With SevenNet-0 (machine-learned potential), we obtain for the ordered Hf0.5Ti0.5Si(010) surface (Pmc21) (d_slab = 15.4 Å) a surface energy γ of 2.1 J m⁻².